Simulation summary

| crystal | symmetry | system | method | remark | result |
|---|---|---|---|---|---|
| HfO2 | Pca21 | Al on Hf's site next to N on O's site, charge +3, spin 1/2, on the O site with 3 Hf at a mean 2.10 Å, about C1 symmetry, nucleus: O with 1 N at 1.35 Å and 2 Hf at 2.21 to 2.29 Å, 1.35 Å from the atom with the most spin | PBEsol on HSE06 geometries | the electron may be partly the host's own | isotropic ¹⁷O hyperfine coupling a -6.41 MHz; axial ¹⁷O hyperfine coupling b (A∥ = a + 2b) -22.1 MHz; quadrupole coupling eQVzz/h of ¹⁷O -12.1 MHz; net spin on the atom (in its Voronoi cell) 0.130 electrons |
| monoclinic ZrO2 | P21/c | Ti on Zr's site next to interstitial F, charge -2, spin 1/2, about C1 symmetry, nucleus: O with 1 Ti at 1.97 Å and 2 Zr at 2.06 to 2.10 Å, 1.97 Å from the atom with the most spin | r2SCAN on HSE06 geometries | in a test radical the isotropic part was over 25% off the all-electron value | isotropic ¹⁷O hyperfine coupling a 5.12 MHz; axial ¹⁷O hyperfine coupling b (A∥ = a + 2b) -0.24 MHz |
| alpha-Al2O3 | - | La_Al–C_O pair, charge -1, spin 1/2, about C1 symmetry, nucleus: O with 4 Al at 1.84 to 2.04 Å, 2.68 Å from the atom with the most spin | DFT-HSE06 | - | isotropic ¹⁷O hyperfine coupling a -22.6 MHz; axial ¹⁷O hyperfine coupling b (A∥ = a + 2b) -5.87 MHz; quadrupole coupling eQVzz/h of ¹⁷O 2.81 MHz; field-gradient asymmetry η 0.49; net spin on the atom (in its Voronoi cell) 0.038 electrons; net s spin on the atom (in its PAW sphere) 0.003 electrons |